| Formula | Space group | System | Method | Remark | Result |
|---|---|---|---|---|---|
| double perovskite barium nickel tungstate | - | neutral Ba vacancy (V_Ba), Ba-rich | r²SCAN+U | - | formation enthalpy 10.02 eV |
| ordered CdGe0.5Si0.5As2 | I-4, No. 82 | O replacing As (O_As), in the growth that favours it most | r²SCAN+rVV10 with HSE06 band edges | - | formation energy with the Fermi level at midgap 2.43 eV |
| Rb2Na3ReO6 | C2/m, No. 12 | O vacancy (V_O), site 4i at 0.3 0 0.67 | r²SCAN with HSE06 band edges | further charges may be stable | ε(2+/1+) − Ev 2.19 eV; Ec − ε(2+/1+) 1.35 eV |
| Bi3Al5O12 | Ia-3d, No. 230 | O vacancy (V_O) | r²SCAN with HSE06 band edges | further charges may be stable | ZPL for capture of a valence-band hole (initial charge state 0) 2.27 eV; relaxation energy for hole capture in charge state 0 1.08 eV; mean energy of the phonons coupled to hole capture by a centre of charge 0 47 meV; lower bound on the Huang–Rhys factor S for hole capture in charge state 0 22.9; classical barrier height Eb for nonradiative h⁺ capture at q = 0 0.33 eV; vertical emission energy for radiative hole capture by the 0 state 1.20 eV |
| Sr2CaZn | P4/mmm | Ca and Sr on each other's sites, charge: 0 | r2SCAN meta-GGA | - | energy required to interchange two atoms on nearby lattice sites 0.04 eV |
| Ba4B2ON4 | Cmce, No. 64 | Eu replacing Ba (Eu_Ba), site 8f at 0 0.19 0.31 | r²SCAN with HSE06 band edges | further charges may be stable | ε(2+/1+) − Ev 0.21 eV; Ec − ε(2+/1+) 3.79 eV; ε(1+/0) − Ev 1.82 eV; Ec − ε(1+/0) 2.19 eV; ε(0/1-) − Ev 3.78 eV; Ec − ε(0/1-) 0.22 eV |
| La2Au4GeSi3 | P-4m2 | (001) surface, ending in La over Si | r2SCAN meta-GGA | - | WF 2.18 eV |
| AgCuInGaTe4 | I-4, No. 82 | Sr replacing Ag (Sr_Ag) | DD-RSH-CAM | - | ε(1+/0) − Ev 1.40 eV; Ec − ε(1+/0) 0.00 eV |
| half-Heusler YNiSb | - | self-trapped hole polaron | r2SCAN meta-GGA | no self-trapped carrier was found | self-trapping energy EST 0.00 eV |
| Ag2CdGeS4 | Pmn21 | - | r2SCAN meta-GGA | - | first-neighbor distance r(Ge–S) 2.22 Å; first-neighbor distance r(Ag–S) 2.52 Å; first-neighbor distance r(Cd–S) 2.52 Å |
| α-quartz silicon dioxide | P3221, No. 154 | complex formed by an O vacancy and C replacing Si (V_O–C_Si) | HSE06 hybrid DFT | C_Si–v_O(+2) may not be converged | E_bind (positive means attraction) for EF at the VBM 2.45 eV |
| ordered Ba0.8Ca0.2S (10-17) surface | R-3m, No. 166 | half a layer of S termination above Ba, S, Ba, S and Ca | r²SCAN+rVV10 | - | surface relaxation Δz of the outer S atoms (relative to the slab center, outward positive) 0.05 Å |
| diamond-cubic carbon | - | diffusion of interstitial Si, q = 0, unpaired electrons: 2 | r2SCAN meta-GGA | If the spin changes on the way, to 0 unpaired electrons, the barrier in r2SCAN could be as low as 4.75 eV; If the spin changes on the way, to 0 unpaired electrons, the barrier in HSE06 could be as low as 4.83 eV, or lower if opposite spins part | three-dimensional diffusion barrier 6.55 eV |
| β-gallium(III) oxide | C2/m, No. 12 | diffusion of the Mg_Ga-V_Ga complex, q = -4 | HSE06 hybrid DFT | The guest and the vacancy have formal charges of one sign, so they may repel, and be kept together only by the definition | E_mig along [0 1 0] 2.02 eV; maximum saddle-point energy of jumps in which the solute moves 1.94 eV |
| IGZO | P2/m, No. 10 | complex formed by an In vacancy and antisite Ga on the Zn sublattice (V_In–Ga_Zn), an ordered alloy | HSE06 hybrid DFT | the host may rearrange around Ga_Zn–v_In(+1); Ga_Zn–v_In(0) can rearrange into a lower defect; Ga_Zn–v_In can rearrange into a lower defect | metastable ε(1+/0) − Ev 1.27 eV; metastable Ec − ε(1+/0) 1.72 eV |
| LaSb3Te6 | P21/m, No. 11 | Mg replacing La (Mg_La), in the growth that favours it most | r²SCAN+rVV10 with HSE06 band edges | - | formation energy (charge +1, Fermi level at VBM) 1.17 eV; formation energy (charge 0, Fermi level at VBM) 0.94 eV; formation energy (charge -1, Fermi level at VBM) 0.94 eV |
| ZB gallium(III) arsenide | - | complex formed by interstitial H and an As vacancy (H_i–V_As) | HSE06 hybrid DFT | v_As–H_i(-2) can rearrange into a lower defect; v_As–H_i can rearrange into a lower defect; shallow levels aren't counted | most negative stable charge state -2 e |
| stronadelphite (S-FAP) | - | diffusion of interstitial F, ion charge: -1, path: the easiest | r²SCAN on a learned potential's paths | - | diffusion barrier 0.02 eV |
| diamond cubic silicon | - | complex formed by interstitial N and interstitial N (N_i–N_i) | HSE06 hybrid DFT | - | total magnetization for charge state q = 0 0 μB |
| Ba2Sc2(B2O5)(BO3)2 | C2/c, No. 15 | antisite Ba on the Sc sublattice (Ba_Sc), site 4a at 0 0 0 | r²SCAN with HSE06 band edges | further charges may be stable | no. of unpaired electrons for defect charge 0 1; no. of unpaired electrons for defect charge -1 0.00 |
| 4H-silicon carbide | - | complex formed by interstitial O and Cl replacing C (O_i–Cl_C) | r2SCAN meta-GGA | - | E_bind (positive means attraction) for (Cl_C–O_i)^{•••} formed from Cl_C^{•••} + O_i^{×} 0.33 eV; E_bind (positive means attraction) for (Cl_C–O_i)^{•} formed from Cl_C^{•} + O_i^{×} 3.12 eV; E_bind (positive means attraction) for (Cl_C–O_i)^{×} formed from Cl_C^{×} + O_i^{×} 3.01 eV; E_bind (positive means attraction) for (Cl_C–O_i)′ formed from Cl_C^{•} + O_i′′ 2.38 eV |
| TbErAg2Se4 | Cmm2, No. 35 | Zr replacing Tb (Zr_Tb) | HSE06 hybrid DFT | further charges may be stable; 4f levels left out | ε(1+/0) − Ev 1.17 eV; Ec − ε(1+/0) 0.65 eV |
| La3CrN5 | I4/mcm | (101) surface, ending in half a plane of N over N and La, from the bulk band edges | r2SCAN meta-GGA | - | E_vac − E_CBM 3.06 eV |
| ordered Mg0.25Cd0.75Te | P-43m, No. 215 | Li replacing Mg (Li_Mg) | r²SCAN+rVV10 with HSE06 band edges | further charges may be stable | no. of unpaired electrons for defect charge 0 1; no. of unpaired electrons for defect charge -1 0.00 |